Calculated properties

formula	symmetry	system	method	remark	theoretical band gap [eV]	measured
orthorhombic Ru2Ir	Immm, No. 71	-	SCAN	-	0.00	-
trigonal TiCrMo2N4	P3m1, No. 156	at 2.5 GPa	DFT-PBEsol	-	0.00	-
trigonal B2AlAsSb2	P3m1, No. 156	-	hybrid DFT (HSE06)	-	1.24	-
tetragonal Zr3Ti2O10	I4/mmm, No. 139	at 3 GPa	r²SCAN+rVV10	-	1.76	-
tetragonal MnAl2Te4	I-42m, No. 121	+5.4% shear strain between [001] and [100]	DFT-PBE	-	0.76	-
tetragonal MgCdTe2	P-4m2, No. 115	-0.8% uniaxial strain along [001]	PBE+D3	-	1.38	-
Al7Te10	R32	+1% biaxial strain in the (10-10) plane, other dimensions held	DFT-PBEsol	-	1.40	-
monoclinic HfSnSi2O8	P2, No. 3	-1% biaxial strain in the (010) plane	PBE0@PBE	-	5.88	-
monoclinic NiVSbO6	Cc, No. 9	on the lattice of NiVBiO6	hybrid DFT (HSE06)	-	2.30	-
CaGaSiH	P3m1	-	hybrid DFT (HSE06)	-	0.79	-
trigonal Hf2ZrS6	P-3m1, No. 164	-	HSE06@PBE	-	1.68	-
trigonal AlBN2	P3m1, No. 156	at 8 GPa	DFT (LDA)	-	0.18	-
spinel ZnGa2O4	Fd-3m	-	HSE03	-	4.12	-
SnMgO2	-	sheet	PBE0@PBE	-	3.70	-
TaVS5	Cmmm	-	DFT (LDA)	-	0.00	-
PtSe2	-	sheet, +1% biaxial strain in its plane	DFT-PBE	-	1.30	-
tetragonal MnFeCo3Ni3	P-4m2, No. 115	-3% biaxial strain in the (001) plane	r²SCAN+rVV10	-	0.00	-
monoclinic HfSnO4	P2_1/c, No. 14	-	HSE06@PBE	-	4.36	-
trigonal CuZnSSe	P3m1, No. 156	-2% biaxial strain in the (10-10) plane	WC	-	0.00	-
monoclinic In6Se7	P2_1/m, No. 11	+1% uniaxial strain along [100]	DFT-PBE	doubtful: the gap is so narrow that the bands may be crossed or inverted	0.10	unstrained In6Se7 (monoclinic, In6Te7 type, P21/m): band gap 0.34 eV (indirect)
rhombohedral In3AlAs4	R3m, No. 160	-1.6% biaxial strain in the (0001) plane	PBE+D3(BJ)	-	0.00	-
Al2GaP3	Cc	-	GW (G₀W₀@PBE)	-	2.24	-
rhombohedral PbBi2SnO6	R32, No. 155	at 5 GPa	DFT-PBEsol	-	0.64	-
monoclinic LaTaO4	C2/c, No. 15	-	DFT-PBEsol	-	4.01	-